Calculated properties

PdTi6N4 (space group Cmcm) | r2SCAN | width of the hyperbolic region 0.00 eV | mean ε2 over 800–2500 nm (interband only, no Drude term) 45
La3SbAs2 (space group Immm) | r2SCAN+rVV10 | Re(ε) at 633 nm 8.4 | optical dielectric constant (imaginary part, 633 nm) 8.7